DFT results

CrO in C2 by r2SCAN+U => average volume per atom 11 Å^3/atom
orthorhombic Al$_{6}$Ti$_{3}$Zn in #65 by r2SCAN meta-GGA => average volume per atom 15 Å^3/atom